Simulation summary

When Nb2MoAl9 in Fmmm is calculated with PET-OMat-S (machine-learned potential), the ΔEf is -0.38 eV per atom.
When CuIn2SbSe2 in I-4m2 is calculated with DFT-HSE06, the ΔEf is -0.42 eV per atom.
When InAl2As2P in P3m1 is calculated with PBEsol+D3, the ΔEf is -0.36 eV per atom.
We ran SCAN+rVV10 on Cd2BiSbO6 in R-3 and found that its ΔEf is -1.42 eV per atom.
When Sc3RbCu2O6 in C2/m is calculated with SevenNet-l3i5 (machine-learned potential), the ΔEf is -2.35 eV per atom.
When Mg2Bi3As in C2 is calculated with SCAN, the ΔEf is -0.13 eV per atom.
We ran DFT-r2SCAN on Eu2AgMg in Amm2 (remark: doubtful: it relaxed to a cell whose proportions differ from the given one's by over 8%) and found that its ΔEf is -0.16 eV per atom.
We ran DFT-PBEsol on Hg6S3Se2Te in R3m and found that its ΔEf is -0.17 eV per atom.
When FeGa in Cmcm is calculated with DFT (LDA) (remark: not the ground state), the ΔEf is -0.07 eV per atom.
When KCdSbI5Br in P1 is calculated with PET-MAD-S 1.6+D3(BJ) (machine-learned potential), the ΔEf is -1.06 eV per atom.
We ran DFT-r2SCAN on MgCu2SiTe4 in I-42m and found that its ΔEf is -0.34 eV per atom.
We ran DFT (LDA) on NaHf2N3 in P-3m1 (remark: doubtful: it includes the strain energy of another functional's geometry) and found that its ΔEf is -2.02 eV per atom.
When Ba2AuAs in Fm-3m is calculated with BEEF-vdW, the ΔEf is -1.05 eV per atom.
We ran revTPSS on Zr2PdH2 in I4/mmm (remark: doubtful: it includes the strain energy of another functional's geometry) and found that its ΔEf is -0.58 eV per atom.
When Mg9InAl2 in P4/mmm is calculated with DFT-r2SCAN, the ΔEf is -0.02 eV per atom.
We ran DFT (LDA) on Sr2HfZrO6 in Pm (remark: doubtful: it includes the strain energy of another functional's geometry) and found that its ΔEf is -3.57 eV per atom.
When InAl5As4Sb2 in P3m1 is calculated with DFT-HSE06 (remark: doubtful: it includes the strain energy of another functional's geometry), the ΔEf is -0.42 eV per atom.
When Sr3Ga2O6 in I4/mmm is calculated with r2SCAN+rVV10, the ΔEf is -2.72 eV per atom.
When Na2Li2Cd2Se3S in C2 is calculated with mBEEF (remark: doubtful: it includes the strain energy of another functional's geometry), the ΔEf is -0.98 eV per atom.
When ZrZn in P4/mmm is calculated with DFT-PBEsol, the ΔEf is -0.30 eV per atom.
When Ge3InGaTe6 in R3m is calculated with r2SCAN+SOC (remark: doubtful: it includes the strain energy of another functional's geometry), the ΔEf is -0.15 eV per atom.
When RbMg4P2Bi in P4/mmm is calculated with WC (remark: doubtful: it includes the strain energy of another functional's geometry), the ΔEf is -0.50 eV per atom.
We ran DFT-r2SCAN on EuLaPd2Sb2 in P-3m1 and found that its ΔEf is -1.18 eV per atom.
When Fe2Pt3 in I4/mmm is calculated with AM05 (remark: doubtful: it includes the strain energy of another functional's geometry), the ΔEf is -0.19 eV per atom.
We ran PET-MAD-S 1.6 (machine-learned potential) on potassium germyl in P21/m and found that its ΔEf is -0.15 eV per atom.
We ran optPBE-vdW on Sn4SeS5 in Pm and found that its ΔEf is -0.48 eV per atom.
We ran optB88-vdW on Lu2NbVO8 in I-4 (remark: doubtful: it includes the strain energy of another functional's geometry) and found that its ΔEf is -3.39 eV per atom.
We ran DFT-PBEsol on SrNb2Au2 in I4/mmm and found that its ΔEf is -0.04 eV per atom.
We ran rVV10 on Sn2STeSe2 in Cm and found that its ΔEf is -0.19 eV per atom.
We ran rVV10 on hafnium tungstate in P-3m1 (remark: doubtful: it relaxed to a cell whose proportions differ from the given one's by over 8%) and found that its ΔEf is -2.65 eV per atom.
We ran DFT-PBEsol on NaLaAuP in F-43m and found that its ΔEf is -0.74 eV per atom.
When TaZnAl in P4/nmm is calculated with BLYP (remark: doubtful: it includes the strain energy of another functional's geometry), the ΔEf is -0.16 eV per atom.